Computed values

[r2SCAN] Cu4 P1 Si1 (space group #166): cell volume per atom = 13.6 Å³ per atom
[r2SCAN] Al1 Cu2 Ti1 (space group #129), on the lattice of TiNiCu2: ⟨dNN⟩ = 2.473 Å, ⟨d⟩ from the Al site to its 10 NNs = 2.589 Å
[MACE-MPA-0 (machine-learned potential)] Nb7 Pt1 (space group #123): G_VRH = 48.73 GPa, isotropic Young's modulus in the Voigt–Reuss–Hill (VRH) scheme = 135.3 GPa, elastic stiffness c11 = 308.3 GPa, elastic stiffness c12 = 148.5 GPa, elastic stiffness c13 = 151.6 GPa, elastic stiffness c33 = 292.9 GPa
[HSE06] Ga1 In2 P2 Sb1 (space group #8) (remark: doubtful: it includes the strain energy of another functional's geometry): ΔHf = -0.29 eV/atom